[GGA-PBEsol] Ge3SnO8 (C2/m): mean bond length between the Sn site and its 6 nearest neighbours = 2.040 Å